At the r²SCAN+rVV10 level, the etch step (*Ge)(*GeH)2GeH + HBr(g) → (*Ge)(*GeH)2GeBr + H2(g) (HBr replacing H) on Ge(110):H (1 H per top Ge) (A_cell = 1.36 nm²) shows a Ge-Br distance at the transition state (a bond that the reaction forms) of 2.95 Å, a H-H distance at the transition state (a bond that the reaction forms) of 0.85 Å, a scissile Br–H bond length in the transition structure of 1.97 Å, a scissile Ge–H bond length in the transition structure of 1.93 Å and a lower bound on the wavenumber of the unstable (imaginary) mode at the TS of 747 cm^-1.